DFT results

Calculations on an H atom (neighbours Zn at 1.65 Å (which has 3 O), Zn at 1.72 Å (3 O); nearest O at 2.73 and 2.78 Å) at interstitial H (charge -1; as H on metal; nearest metals Zn at 1.7 Å, Zn at 1.7 Å, Ga at 3.3 Å, Zn at 3.5 Å and In at 3.7 Å) in amorphous InGaZnO4 of low density (5.53 g/cm³) with HSE06 on r2SCAN geometries (remark: such values missed their lab check, which had only other elements; a learned potential made the glass; usually not the lowest form at this charge) yield a quadrupole coupling C_Q of ²H of 0.059 MHz and a field-gradient asymmetry η of 0.46.